DFT results

optB88-vdW run on Al2GaInO6 (space group R3), -1.5% uniaxial strain along [11-20] finished: electron effective mass m* = 0.31 m0
LDA run on AgSbBr4, free-standing 2D crystal finished: electron effective mass m* = 0.40 m0
r²SCAN run on Ni3Pd3Rb4S8 (space group C2) finished: electron effective mass m* = 1.05 m0
PBEsol run on Ruddlesden-Popper Sr2TiO4 (space group I4/mmm) (remark: doubtful) finished: electron effective mass m* = 0.59 m0